DFT results

With r²SCAN+rVV10, we obtain for the reaction As-Se + HF → As-F + H-Se of one molecule with one As-Se bond in amorphous-phase As2Se3 (transition structure for scission of a representative 2.41 Å bond in a 94° As–Se–As bridge, target As bound to 3 Se, departing Se to 2 As) (remark: a learned potential made the glass; the highest of 2 saddles) an imaginary normal-mode frequency with the remainder of the glass matrix immobilized of 98 cm-1, a r(As_attacked–Se_leaving) of 3.18 Å, a distance between the attacked As and the F of the molecule of 1.87 Å, a distance between the F of the molecule and the transferred H of 2.62 Å and an interatomic distance between the departing Se and the migrating H of 1.48 Å.
Calculations on a surface Hf atom (bonded to 6 O, and to F of the adsorbate; 0.9 Å below the adsorbate-free surface's top heavy atom) beside intact adsorbed ClF3 on clean m-HfO2(-111) (adsorbed at a surface density of 0.76 × 10¹⁴ per cm²) with PBEsol ΔSCF on r²SCAN+rVV10 geometries (remark: its lab check passed, but had no case like this; at best metastable, as a reacted form is lower; less sure for a transition metal in a compound) yield a Hf 4f7/2 binding energy shift relative to the substrate peak of -0.04 eV.
With r²SCAN with semicore states, we obtain for an O atom (bonded to 4 In at 2.17 to 2.41 Å) in amorphous In-Zn oxide (In:Zn = 2:1) (defect-free, quenched sample 8) (remark: such values missed their lab check; a learned potential made the glass; the sign means little, as η is near 1) a C_Q (e²qQ/h) of ¹⁷O of 2.18 MHz.
Calculations on N substituting for Ge at the 30° Shockley partial in Ge [Fd-3m] (Burgers vector 1/6⟨112⟩, line along ⟨110⟩, glide plane (111), core structure: glide set, with its core atoms paired along the line, one defect per 16.1 Å of line) with HSE06 on r²SCAN geometries (remark: the same calculation in r2SCAN missed its lab check in Si; the core shifts or is rebuilt, so it depends on the defects' spacing; an electronic state is unsure) yield a dislocation binding energy for a Fermi level 0.11 eV above the valence band maximum, positive if attractive of 0.88 eV and a dislocation binding energy for a Fermi level 0.61 eV above the valence band maximum, positive if attractive of 1.23 eV.
Calculations on the band of the torsion of OH bonded to Ga (mixed with the skeletal bend at Si bonded to four O; Ga-O stretch of O bonded to Ga and Si; 2 modes per cell) at the reacting site after the step O-H* + Si(OEt)4 → O-Si(OEt)3* + EtOH on a-InGaZnO4 terminated by OH at an areal density of 6.9 nm⁻² (cell area 1.2 nm²) with rev-vdW-DF2 (remark: not checked against measurements; one small patch, and a learned potential made the glass; the product may have lower forms) yield an out-of-plane IR intensity per cell of 11 km/mol.
With PBEsol ΔSCF on r²SCAN+rVV10 geometries, we obtain for a Si atom (in H8NSi3; bonded to 2 H and N, and to 4 Cu of the surface) of reacted trisilylamine (split into H8NSi3 (on Cu) and H (on Cu)) on clean (100) surface of copper (adsorbed at a surface density of 0.99 × 10¹⁴ per cm²) (remark: not checked against measurements; other products may be lower) a vacuum-referenced Si 2p3/2 BE shift (adsorbate-free substrate's work function added) from the gas-phase SiH3(NSi2H6) value for Si with bonds to 3 H and N of -2.01 eV.
Calculations on Rh(100) with adsorbed Rh(CH2CHCH) with RPBE//rev-vdW-DF2 (remark: the same calculation in rev-vdW-DF2 missed its lab check) yield an E_form (ref. Rh(s), CH4(g), H2(g)) of 3.79 eV.
Calculations on an N atom (bonded to 3 Si at 1.73 to 1.85 Å; 2.6 Å from the defect's centre; 1.1 Å into the amorphous Si3N4 from the interface) at an O vacancy (charge 0; 0.4 Å into the amorphous SiO2 from the interface) in a stack of layer of SiO2 on top of Si3N4 with DFT-HSE06 (remark: one small model of the interface) yield a ground-state IAO charge of N of -1.06 e.